Calculated properties

- TiSn₄O₁₀ (P4̄2₁m), carriers: holes: DFT-HSE06 (remark: or more) hole mass in HSE06, in the heaviest direction 50 mₑ
- Zn5Te4S (P3m1): DFT-HSE06 (remark: or more) hole mass in HSE06, in the heaviest direction 50 mₑ
- Ca3VN3 (Cmcm): DFT-HSE06 (remark: or more) hole mass in HSE06, in the heaviest direction 50 mₑ
- Pb2CrO5 (C2/m), carriers: holes: DFT-HSE06 (remark: or more) hole mass in HSE06, in the heaviest direction 50 mₑ
- AgIn5Se4S4 (P-42m): DFT-HSE06 (remark: or more) hole mass in HSE06, in the heaviest direction 50 mₑ
- Sr₂PdO₃ (Immm): DFT-HSE06 (remark: or more) hole mass in HSE06, in the heaviest direction 50 mₑ
- Nb2AsS10 (P21212): DFT-HSE06 (remark: or more) hole mass in HSE06, in the heaviest direction 50 mₑ